tetragonal PuMgSb₂ [P4/nmm, tetragonal] by r²SCAN => formation enthalpy -0.7 eV per atom
cubic Ni₂Zn₃Ge [Fd3̄m, cubic] by r²SCAN => formation enthalpy -0.2 eV per atom
Sr17Cu18ZnP18 [C2] by HSE06 => formation enthalpy -0.9 eV per atom
tetragonal NdCr₂Ge₂N [P4/mmm, tetragonal] by r²SCAN => formation enthalpy -0.7 eV per atom
FeHf14ZrO32 [P1] by r²SCAN0 => formation enthalpy -3.7 eV per atom
triclinic Cu₂Mo₃Se₄ [P1̄, triclinic] by r²SCAN => formation enthalpy -0.5 eV per atom
orthorhombic Zn₁₆Be₁₆Te₃₁Se [Imm2, orthorhombic] by HSEsol => formation enthalpy -0.5 eV per atom
rhombohedral ZrNb₃C₄ [R3̄m, rhombohedral] by r²SCAN => formation enthalpy -0.7 eV per atom
tetragonal CdIn₂GeN₄ [I4̄2m, tetragonal] by r²SCAN => formation enthalpy -0.1 eV per atom
trigonal Mg₂ZrN₂ [P3̄m1, trigonal] by r²SCAN+rVV10 => formation enthalpy -1.2 eV per atom
YZnAsO [P4/nmm] by HSE06+D3 => formation enthalpy -2.0 eV per atom
orthorhombic Sr₂OCl₂ [Ibam, orthorhombic] by r²SCAN+rVV10 => formation enthalpy -3.0 eV per atom